First-principles data

Within optB88-vdW, CO2 (C2/c) is found to have a theoretical smallest direct gap of 6.401 eV.